Simulation summary

Calculations on the recoil ejection of Cl from the surface of slab of Si0.5Ge0.5(100)-(2×1) with each dimer atom capped by a single H and HCl subsequently added at an areal density of 2.4 nm⁻² (1.22 nm² slab at 0 K, outermost Cl with 1 bond to substrate Si, launched at 4.203 eV along the outward normal, single run) with r2SCAN molecular dynamics yield a rise in potential energy 10.71 fs into the simulation of 0.49 eV, a rise in potential energy 23.46 fs into the simulation of 1.26 eV, a rise in potential energy 38.86 fs into the simulation of 1.88 eV, a rise in potential energy 69.66 fs into the simulation of 2.43 eV, a rise in potential energy 131.26 fs into the simulation of 2.92 eV and a rise in potential energy 243.46 fs into the simulation of 3.10 eV.

With r2SCAN molecular dynamics, we obtain for the recoil ejection of SiF3 from the surface of OH-terminated a-SiO2, reconstructed, then dosed with HF at 5.5 nm⁻² (one run with SiF3 recoiling as a unit at an initial 23.74 eV along the outward normal, bound to the surface by 2 Si–O bonds, its Si starting 1.77 Å below the uppermost atom, 1.45 nm² supercell at 0 K) (remark: a learned potential made the glass) a rise in potential energy 69.27 fs into the simulation of 12.67 eV, a rise in potential energy 84.94 fs into the simulation of 13.06 eV, a rise in potential energy 101.28 fs into the simulation of 13.64 eV and a rise in potential energy 117.78 fs into the simulation of 14.02 eV.

With r2SCAN molecular dynamics, we obtain for the recoil ejection of F from the surface of Si(111), with one H on each top Si atom, then modified (added HF: 2.6 per nm²) (kick along the outward normal to the F atom, which has 1 F-Si bond to the surface and is outermost, 1.15 nm² cell at 0 K, one trajectory after a recoil of 4.881 eV) a rise in potential energy 7.88 fs into the simulation of 0.82 eV, a rise in potential energy 16.75 fs into the simulation of 1.78 eV, a rise in potential energy 33.25 fs into the simulation of 1.93 eV, a rise in potential energy 55.75 fs into the simulation of 3.13 eV and a rise in potential energy 142.75 fs into the simulation of 4.06 eV.